CCSD(T)//ωB97X-D3(BJ) predicts that the gas-phase dissociative ionization e⁻ + BH2(SiMe3) → BH2 + SiMe3⁺ + 2 e⁻ (remark: not checked against measurements) has a thermochemical threshold energy at 0 K of 9.97 eV.

PBE0-D3(BJ)//ωB97X-D3(BJ) gives the gas-phase ion-pair formation e⁻ + SnMeI2 → SnI2⁻ + CH3⁺ + e⁻ (remark: not checked against measurements) a thermochemical threshold energy at 0 K of 9.20 eV.

B2GP-PLYP-D3(BJ)//ωB97X-D3(BJ) predicts that the gas-phase dissociative ionization e⁻ + Mo(iPr)Cl5 → Mo(iPr)Cl4 + Cl⁺ + 2 e⁻ (remark: not checked against measurements) has a thermochemical threshold energy at 0 K of 14.58 eV.

PBE0-D3(BJ)//ωB97X-D3(BJ) predicts that the gas-phase dissociative electron attachment e⁻ + SiH3(OEt) → SiH3 + OEt⁻ (remark: not checked against measurements) has a thermochemical threshold energy at 0 K of 2.93 eV.

B2GP-PLYP-D3(BJ)//ωB97X-D3(BJ) predicts that the gas-phase DEA reaction SbCl₅ + e⁻ → SbCl₄ + Cl⁻ (remark: not checked against measurements) has a thermochemical threshold energy at 0 K of -1.15 eV.

B2GP-PLYP-D3(BJ)//ωB97X-D3(BJ) predicts that the gas-phase dissociative ionization e⁻ + Ti(tBu)Cl3 → Ti(tBu)Cl2⁺ + Cl + 2 e⁻ (remark: not checked against measurements) has a thermochemical threshold energy at 0 K of 11.39 eV.

PBE0-D3(BJ)//ωB97X-D3(BJ) predicts that the gas-phase ion-pair formation e⁻ + BF → B⁺ + F⁻ + e⁻ (remark: not checked against measurements) has a thermochemical threshold energy at 0 K of 13.10 eV.

r2SCAN-D4//ωB97X-D3(BJ) gives the gas-phase dissociative electron attachment e⁻ + SiCl3(dmp) → SiCl3⁻ + dmp (dmp: 3-dimethylaminopropyl) (remark: not checked against measurements) a thermochemical threshold energy at 0 K of 0.88 eV.